DFT results

According to PBEsol, Ti<sub>8</sub>NbVCo<sub>2</sub> (I4/mmm) (biaxial ε<sub>∥</sub> = +1%, (001) plane) has a mean density of states in a window of roughly ±0.4 eV centred on E<sub>F</sub> of 1.565 states/eV per atom and a mean in-plane stress (negative in compression) of 1.801 GPa.
At the HSE06 level, TaNb<sub>2</sub>Mo<sub>2</sub>Rh (I4mm) (pressure: 12 GPa) shows a mean density of states in a window of roughly ±0.4 eV centred on E<sub>F</sub> of 0.452 states/eV per atom.
At the optB88-vdW level, CrWSi<sub>4</sub> (F222) shows a mean density of states in a window of roughly ±0.4 eV centred on E<sub>F</sub> of 0.340 states/eV per atom.
At the PBEsol level, V5Fe3 (Cmmm) shows a mean density of states in a window of roughly ±0.4 eV centred on E<sub>F</sub> of 1.234 states/eV per atom, a degree of spin polarisation around E<sub>F</sub> of 6.53 %, a highest Gamma-point phonon wavenumber of the calculated cell of 327.1 cm^-1 and a largest on-site spin moment of 0.182 μB.
According to r2SCAN, Sr3Cu2O5 (Immm) has a mean density of states in a window of roughly ±0.4 eV centred on E<sub>F</sub> of 0.192 states/eV per atom.
According to HSE06, Rb<sub>2</sub>KPdCl<sub>5</sub>F (Cm) has a mean density of states in a window of roughly ±0.4 eV centred on E<sub>F</sub> of 0.274 states/eV per atom and an E<sub>mix</sub> (ref. Rb<sub>2</sub>KPdF<sub>6</sub> and Rb<sub>2</sub>KPdCl<sub>6</sub>, both I4/m) of -4.156 meV per atom.
According to PBEsol, HfRu<sub>2</sub>Al (R-3m) has a mean density of states in a window of roughly ±0.4 eV centred on E<sub>F</sub> of 0.806 states/eV per atom and a highest Gamma-point phonon wavenumber of the calculated cell of 292.3 cm^-1.
At the PBEsol level, Zr<sub>2</sub>Nb (Cmcm) shows a mean density of states in a window of roughly ±0.4 eV centred on E<sub>F</sub> of 1.446 states/eV per atom, an intraband plasma frequency ω<sub>p</sub> (isotropic average) of 4.790 eV and a direction-averaged ρλ of 8.070 10⁻¹⁶ Ω m².
At the PBEsol level, Sc<sub>4</sub>RuIr<sub>3</sub> (Im-3m) shows a mean density of states in a window of roughly ±0.4 eV centred on E<sub>F</sub> of 0.308 states/eV per atom, a G<sub>Hill</sub> of 85.51 GPa, a polycrystalline Young's modulus (Hill) of 221.3 GPa, a highest Gamma-point phonon wavenumber of the calculated cell of 293.8 cm^-1, an E<sub>mix</sub> (ref. ScIr and ScRu, both Pm-3m) of -39.00 meV per atom and a VRH Poisson's ratio of 0.294.
According to rev-vdW-DF2, Y<sub>2</sub>ScRh<sub>3</sub>Ni<sub>3</sub>In<sub>3</sub> (Imm2) (biaxial ε<sub>∥</sub> = +1%, (010) plane) has a mean density of states in a window of roughly ±0.4 eV centred on E<sub>F</sub> of 0.672 states/eV per atom.
At the r2SCAN+SOC level, ScTiZr<sub>6</sub>Cu<sub>4</sub> (I4mm) (biaxial ε<sub>∥</sub> = +2.4%, (001) plane) shows a mean density of states in a window of roughly ±0.4 eV centred on E<sub>F</sub> of 0.764 states/eV per atom.
According to MGGAC, Hf<sub>3</sub>ZrTi<sub>2</sub>Au<sub>3</sub>Cu<sub>3</sub> (Cmm2) ([001] axis strained uniaxially by +2.4%) has a mean density of states in a window of roughly ±0.4 eV centred on E<sub>F</sub> of 0.506 states/eV per atom.
At the optB88-vdW level, Sn3TeSe8 (R-3m) (+0.75% shear strain between [11-20] and [0001]) shows a mean density of states in a window of roughly ±0.4 eV centred on E<sub>F</sub> of 0.180 states/eV per atom.
At the LDA level, GeSe (Cmc21) shows a mean density of states in a window of roughly ±0.4 eV centred on E<sub>F</sub> of 0.124 states/eV per atom.
At the r2SCAN+SOC level, AgSn<sub>4</sub> (Ccce) shows a mean density of states in a window of roughly ±0.4 eV centred on E<sub>F</sub> of 0.438 states/eV per atom.
At the HSE06 level, ScRhNi<sub>2</sub> (P4/mmm) (remark: doubtful: it relaxed to a cell whose proportions differ from the given one's by over 8%) shows a mean density of states in a window of roughly ±0.4 eV centred on E<sub>F</sub> of 0.271 states/eV per atom, a degree of spin polarisation around E<sub>F</sub> of -22.50 % and a largest on-site spin moment of 0.791 μB.
According to HSE06, Sc<sub>2</sub>HfInC (P4/mmm) has a mean density of states in a window of roughly ±0.4 eV centred on E<sub>F</sub> of 0.329 states/eV per atom.
At the BEEF-vdW level, Ba<sub>2</sub>Cd<sub>2</sub>Cu<sub>4</sub>ZnHg (C222) shows a mean density of states in a window of roughly ±0.4 eV centred on E<sub>F</sub> of 0.527 states/eV per atom and an E<sub>mix</sub> (ref. BaCdCu<sub>2</sub>Zn and BaCdCu<sub>2</sub>Hg, both I-4m2) of -1.792 meV per atom.
According to r2SCAN, PdPt<sub>7</sub>Si<sub>4</sub> (I-42m) has a mean density of states in a window of roughly ±0.4 eV centred on E<sub>F</sub> of 0.266 states/eV per atom.
According to r2SCAN+SOC, Sr<sub>2</sub>Pd<sub>2</sub>Au<sub>2</sub>Si<sub>3</sub>Ge (C2) has a mean density of states in a window of roughly ±0.4 eV centred on E<sub>F</sub> of 0.416 states/eV per atom and an E<sub>mix</sub> (ref. SrPdAuSi<sub>2</sub> and SrPdAuGe<sub>2</sub>, both I-4m2) of -2.857 meV per atom.
At the r2SCAN level, Ba<sub>4</sub>Cd (P-1) shows a mean density of states in a window of roughly ±0.4 eV centred on E<sub>F</sub> of 1.207 states/eV per atom and a highest Gamma-point phonon wavenumber of the calculated cell of 86.70 cm^-1.
At the LDA level, Mg<sub>2</sub>Sc<sub>3</sub>TiC<sub>2</sub>Sn<sub>2</sub> (Fmmm) shows a mean density of states in a window of roughly ±0.4 eV centred on E<sub>F</sub> of 0.378 states/eV per atom.
According to LAK, MgInGa<sub>4</sub>S<sub>8</sub> (F-43m) has a mean density of states in a window of roughly ±0.4 eV centred on E<sub>F</sub> of 0.182 states/eV per atom.
At the BEEF-vdW level, Ca<sub>2</sub>Zn<sub>4</sub>B<sub>4</sub>ON (Cmmm) (fixed Ca<sub>2</sub>Co<sub>4</sub>B<sub>4</sub>ON cell) shows a mean density of states in a window of roughly ±0.4 eV centred on E<sub>F</sub> of 0.219 states/eV per atom.
At the WC level, TaNbCo<sub>6</sub>Al<sub>4</sub> (I4/mmm) (biaxially strained by -2.25% in the (001) plane, cell otherwise fixed) shows a mean density of states in a window of roughly ±0.4 eV centred on E<sub>F</sub> of 0.521 states/eV per atom.
According to r2SCAN+SOC, In<sub>4</sub>Co<sub>4</sub>BiSb<sub>3</sub> (P-43m) ([110] axis strained uniaxially by +1%) has a mean density of states in a window of roughly ±0.4 eV centred on E<sub>F</sub> of 0.747 states/eV per atom, an E<sub>strain</sub> of 0.580 meV per atom and a uniaxial stress (tension positive) of 0.942 GPa.
At the r2SCAN level, BaMgPdZn (Cm) shows a mean density of states in a window of roughly ±0.4 eV centred on E<sub>F</sub> of 0.528 states/eV per atom.
According to PBEsol, NiAgBi<sub>2</sub> (P-3m1) has a mean density of states in a window of roughly ±0.4 eV centred on E<sub>F</sub> of 0.423 states/eV per atom and a highest Gamma-point phonon wavenumber of the calculated cell of 177.6 cm^-1.
At the HSE06 level, Sn7Si9 (R3m) shows a mean density of states in a window of roughly ±0.4 eV centred on E<sub>F</sub> of 0.113 states/eV per atom.
According to AM05, AgSO<sub>4</sub> (P-1) has a mean density of states in a window of roughly ±0.4 eV centred on E<sub>F</sub> of 0.319 states/eV per atom.
At the optB86b-vdW level, Zr<sub>2</sub>MnZn<sub>3</sub> (R-3m) shows a mean density of states in a window of roughly ±0.4 eV centred on E<sub>F</sub> of 0.780 states/eV per atom and a largest on-site spin moment of 2.479 μB.
At the r2SCAN+D3(BJ) level, HfTa<sub>2</sub>Pt<sub>2</sub>S<sub>10</sub> (C2/m) shows a mean density of states in a window of roughly ±0.4 eV centred on E<sub>F</sub> of 0.291 states/eV per atom.